Calculated properties

DD-r2SCAN predicts that Au(Hf) in monoclinic HfO2 (space group #14) (net spin 0 μB at charge -1 and 1 μB at charge -2) (remark: such values missed their lab check) has a luminescence band width at 0 K for capture of an electron by the defect with charge -1 of 0.62 eV.